According to r²SCAN, the (211) facet of GdMnAl4 (space group Pmma, #51) has a surface formation energy of 1.31 J m-2.
At the LDA against the same mixture relaxed again level, PbTe3 (space group P4/mmm, #123) (compare: mixture) shows an energy above the competing phase assemblage in the local-density approximation of 35 meV atom⁻¹.